DFT results

compound, symmetry, case, functional, result
PdZnO₂, Pmna, -1% biaxial strain in the (010) plane, PBE, longest center-to-vertex distance in the Zn coordination polyhedron 2.034 angstrom; lattice strain Δd/d0 of the (010) planes 1.573 %
ZnSiO₃ (zinc metasilicate), Cm, -2% biaxial strain in the (001) plane, PBEsol, longest center-to-vertex distance in the Zn coordination polyhedron 2.204 angstrom; lattice strain Δd/d0 of the (001) planes 1.507 %
ordered Mg₀.₂₅Zn₀.₇₅S, Pmm2, +3% biaxial strain in the (001) plane, PBE, longest center-to-vertex distance in the Zn coordination polyhedron 2.393 angstrom; lattice strain Δd/d0 of the (001) planes -3.780 %
ordered Cd₀.₅Zn₀.₅O, Cm, +1% biaxial strain in the (001) plane, PBEsol, longest center-to-vertex distance in the Zn coordination polyhedron 2.011 angstrom; lattice strain Δd/d0 of the (001) planes -1.559 %